Calculated properties

r2SCAN+U predicts that O<sub>17</sub>V<sub>7</sub>Zn (P-1, no. 2) (remark: the magnetic order is undecided) has a max. atomic moment of 0.70 μB, a volume magnetization μ<sub>0M</sub> of 0.10 T and an energy gain of the FM state over the most stable alternative spin configuration of 0.0 meV per magnetic atom.

rev-vdW-DF2 gives InO<sub>3</sub>Sb (R-3, no. 148) a total magnetic moment per atom of 0.00 μB per atom.

r2SCAN meta-GGA predicts that BiInTeO6 (P312) has a formation energy per atom of -1.39 eV atom⁻¹.

r2SCAN meta-GGA predicts that the (113) surface plane of AcBaCu<sub>4</sub> (C2/m, no. 12) has a work function of 2.74 eV.